Compound, Space group, Case, Method, Remark, Magnetization M [μ_B/atom]
CoHfRhSc (110) surface, F-43m, 6.7 Å slab, HISS, -, 0.1
BiCl6CoRb (11-20) surface, P312, 6.7 Å slab, DFT-HSE06, -, 0.3
BaSr3Ni2O8, Amm2, -, DFT-PBEsol, -, 0.1
Ni3Pt4Sn (100) surface, I4/mmm, 3.9 Å slab, DFT-r2SCAN, -, 0.5
AuMnO3 (100) surface, P2_1/m, 17.8 Å slab, LDA+U, not the ground state, 0.7
MgMnBi2S4Br2, C2/m, -, r²SCAN+SOC, not the ground state, 0.5
FeMn4Ni4Pt (110) surface, P4mm, 8.2 Å slab, DFT-HSE06, -, 2.3
Br2Cl4OsRb2 (101) surface, I4/mmm, 11.6 Å slab, DFT (LDA), -, 0.2
Ag2CrO2, -, "film, in (10-10) orientation,, thickness ≈ 10 Å", DFT-PBEsol, -, 0.5
Al3Co2Fe (101) surface, P4/mmm, 10.7 Å slab, DFT-r2SCAN, -, 0.6
Al4Fe3Mn2 (10-10) surface, P-3m1, 7.1 Å slab, DFT-PBEsol, -, 1.1
MgMn2Rh3, P4/mmm, -, DFT (LDA), -, 1.3